When neutral Mn on the Co site in manganese cobalt boride MnCoB2 (Pmc2_1) (32-atom cell, chemical potentials of the pure elements) is calculated with r2SCAN+rVV10 (remark: doubtful: it includes the strain energy of another functional's geometry), the formation enthalpy is -0.63 eV. When a neutral missing Zn atom in Zn3AuRhIrZr3 (P3) (27-atom cell, chemical potentials of the pure elements) is calculated with DFT (PBEsol), the formation enthalpy is 1.78 eV. When a neutral Bi self-interstitial in ikunolite (Bi4S3) (bismuth-rich, 28 atoms/cell) is calculated with PET-MAD-S 1.6 (machine-learned potential) (remark: doubtful: it includes the strain energy of another functional's geometry), the formation enthalpy is 2.11 eV. We ran hybrid DFT (HSE06) on a neutral missing Sr atom (13-fold site) in Sr-Zn-In compound Sr4ZnIn (P4/mmm) (24-atom cell, chemical potentials of the pure elements) (remark: doubtful: it includes the strain energy of another functional's geometry) and found that its formation enthalpy is 1.49 eV.